Computed values

Q: What does r2SCAN give for Hf2PN in P63/mmc?
A: The absorption cross section per unit volume of a small sphere in water from 400 to 700 nm is 14 μm²/μm³ and the absorption cross section per unit volume of a small sphere in water from 700 to 1350 nm is 4.7 μm²/μm³.

Q: What does r2SCAN give for Zn2Y2Se in R-3m?
A: The absorption cross section per unit volume of a small sphere in water from 400 to 700 nm is 26 μm²/μm³ and the absorption cross section per unit volume of a small sphere in water from 700 to 1350 nm is 8.2 μm²/μm³.

Task: estimate the r2SCAN result for Ru2WV3 in P4/mmm.
Answer: absorption cross section per unit volume of a small sphere in water from 400 to 700 nm 7.5 μm²/μm³ and absorption cross section per unit volume of a small sphere in water from 700 to 1350 nm 3.4 μm²/μm³

Task: estimate the r2SCAN result for Ti5HfN6 in C2/m.
Answer: absorption cross section per unit volume of a small sphere in water from 400 to 700 nm 48 μm²/μm³ and absorption cross section per unit volume of a small sphere in water from 700 to 1350 nm 1.5 μm²/μm³

Q: What does r2SCAN give for Mn3Ti3GeSi2 in P-62m?
A: The absorption cross section per unit volume of a small sphere in water from 400 to 700 nm is 14 μm²/μm³ and the absorption cross section per unit volume of a small sphere in water from 700 to 1350 nm is 4.4 μm²/μm³.

Task: estimate the r2SCAN result for Ga2Ir7Sr3 in R-3m.
Answer: absorption cross section per unit volume of a small sphere in water from 400 to 700 nm 16 μm²/μm³ and absorption cross section per unit volume of a small sphere in water from 700 to 1350 nm 3.3 μm²/μm³

Q: What does r2SCAN give for Ca2Ag2Al3 in C2/m?
A: The absorption cross section per unit volume of a small sphere in water from 400 to 700 nm is 19 μm²/μm³ and the absorption cross section per unit volume of a small sphere in water from 700 to 1350 nm is 5.6 μm²/μm³.

Task: estimate the r2SCAN result for AlCu2CaSi in Imm2.
Answer: absorption cross section per unit volume of a small sphere in water from 400 to 700 nm 18 μm²/μm³ and absorption cross section per unit volume of a small sphere in water from 700 to 1350 nm 7.6 μm²/μm³